First-principles data

formula; symmetry; system; theory; remark; result; measured
tetragonal MgHfZr2N; P4/mmm; -; DFT-r2SCAN; -; "interband ε2 (0.5 eV) 25; interband ε2 (0.75 eV) 29; interband ε2 (1 eV) 29; interband ε2 (1.25 eV) 23; interband ε2 (1.5 eV) 19; interband ε2 (2 eV) 17"; -
tetragonal LaSnOS2; P4/nmm; -; DFT-r2SCAN; -; "states at the Fermi level per eV per atom of its element (La 5d) 0.016; states at the Fermi level per eV per atom of its element (La 4f) 0.006; states at the Fermi level per eV per atom of its element (Sn 5s) 0.27; states at the Fermi level per eV per atom of its element (Sn 5p) 0.15; states at the Fermi level per eV per atom of its element (O 2p) 0.028; states at the Fermi level per eV per atom of its element (S 3p) 0.28"; -
tetragonal EuCuTeF; P4/nmm; -; DFT-r2SCAN; -; "mean Bader basin volume (Eu) 19.2 Å³; mean Bader basin volume (Cu) 14.8 Å³; mean Bader basin volume (Te) 33.4 Å³; mean Bader basin volume (F) 13.5 Å³"; -
monoclinic C11H15N3O5; P21; -; r2SCAN+rVV10; -; "electrons per atom (filled shells, C 2p) 2.7; band centre from the valence band top (filled shells, C 2p) -4.73 eV; electrons per atom (filled shells, H 1s) 0.7; band centre from the valence band top (filled shells, H 1s) -4.69 eV; electrons per atom (filled shells, O 2p) 4.5; band centre from the valence band top (filled shells, O 2p) -3.22 eV"; -
trigonal CsHgAsCl6; P312; -; r2SCAN+rVV10; -; volume 33.2 Å³/atom; -
tetragonal W2Ru5GaB2; P4/mbm; -; DFT-r2SCAN; -; "electrons per atom (filled shells, Ga 4p) 2.2; band centre from the Fermi level (filled shells, Ga 4p) -4.13 eV; electrons per atom (filled shells, B 2p) 2.4; band centre from the Fermi level (filled shells, B 2p) -5.08 eV"; -
rhombohedral NaDyIn2Cl6; R3; -; r2SCAN+rVV10; 4f levels left out; "energy above hull 25 meV/atom; density 3.67 g/cm³"; -
monoclinic AgGe2AsSe6; C2/c; -; r2SCAN+rVV10; -; "energy above hull 71 meV/atom; cohesive energy 3.22 eV/atom; density 5.30 g/cm³"; -
monoclinic NiTi6N3; P21/m; -; DFT-r2SCAN; -; mean interband ε2 from 800 to 2500 nm 40; -
MoPd4Pt4; I4/mmm; -; DFT-r2SCAN; -; energy of formation -0.17 eV/atom; -
trigonal Cs3Na2PuCl9; P-3m1; -; r2SCAN+rVV10; -; electron mass (along c) 38 m_e; -
rhombohedral BaAu9Bi2; R-3m; -; DFT-r2SCAN; -; mean interband ε2 from 800 to 2500 nm 39; -
rhombohedral KRa2Ni2F9; R3m; -; r2SCAN+U shifted to the HSE06 gap; -; "refractive index at long wavelengths 1.57; electronic permittivity 2.47; refractive index at 589 nm 1.58; birefringence at long wavelengths 0.004; birefringence at 589 nm 0.005; Abbe number 81"; -
orthorhombic FrSmZnSe3; Cmcm; -; DFT-HSE06; 4f levels left out; "calculated least direct gap 2.91 eV; calculated band gap with spin-orbit coupling 2.79 eV; calculated least direct gap with spin-orbit coupling 2.79 eV"; -
monoclinic potassium dibromotetranitroplatinate(IV); P21/c; -; r2SCAN shifted to the HSE06 gap; -; "refractive index at long wavelengths 1.92; electronic permittivity 3.69; refractive index at 589 nm 2.02; birefringence at long wavelengths 0.171; birefringence at 589 nm 0.169; Abbe number 11"; K2Pt(NO2)4Br2 (phase not stated): refractive index 1.906 (single crystal, greatest principal value, isomer with Br trans to NO2)
cubic Sr2FeRhO6; Fm-3m; -; DFT-HSE06; -; "sizes of the largest moments within atomic spheres (Fe) 3.96 μB; sizes of the largest moments within atomic spheres (Rh) 1.10 μB; sizes of the largest moments within atomic spheres (O) 0.23 μB"; -
monoclinic Ca2Ru2Si2C; C2/m; 99Ru Mössbauer effect; DFT-r2SCAN; -; "isomer shift against Ru metal (Ru) -0.07 mm/s; quadrupole coupling (Ru) 0.12 mm/s; field gradient Vzz (Ru) 1.59 ×10²¹ V/m²; field gradient's asymmetry (Ru) 0.77"; -
orthorhombic La4Rh3Pd; Pmm2; -; DFT-r2SCAN; -; "field gradient Vzz (Pd) 8.51 ×10²¹ V/m²; field gradient's asymmetry (Pd) 0.69; quadrupole coupling size (Pd) 136 MHz; highest NQR line (Pd) 37.8 MHz"; -
MnNpI6; P-31m; -; r2SCAN+U+rVV10; -; net moment 0.00 μB/atom; -
DyOsB2; Pnma; -; DFT-r2SCAN; -; "plasma frequency 1.93 eV; rms Fermi velocity 2.22 ×10⁵ m/s; resistivity times mean free path 31.8 ×10⁻¹⁶ Ω m²; lowest plasma frequency 1.70 eV; highest plasma frequency 2.14 eV; resistivity times mean free path along best axis 27.0 ×10⁻¹⁶ Ω m²"; -
orthorhombic Ba6Bi3O; Cmc21; -; r2SCAN+rVV10; -; "log moment slope with log volume -0.30; hydrostatic bulk modulus 23.3 GPa"; -
monoclinic ordered Hf1.5Zr0.5N; C2/m; -; DFT-r2SCAN; -; "states at the Fermi level per eV per atom of its element (Hf 5d) 0.89; states at the Fermi level per eV per atom of its element (Zr 4d) 0.98; states at the Fermi level per eV per atom of its element (N 2p) 0.13"; -
orthorhombic BaPd5Si3; Cmcm; -; DFT-r2SCAN; metallic, and in good metals electrons carry most of the heat; "bulk over shear modulus 2.79; longitudinal sound speed 4.85 km/s; transverse sound speed 2.39 km/s; mean sound speed 2.68 km/s; Debye temperature 306 K; minimum lattice thermal conductivity 0.78 W/(m K)"; -
tetragonal FePdAu; I4mm; -; DFT-r2SCAN; -; "mean Bader charge (Fe) 0.71 e; mean Bader charge (Pd) -0.31 e; mean Bader charge (Au) -0.39 e"; -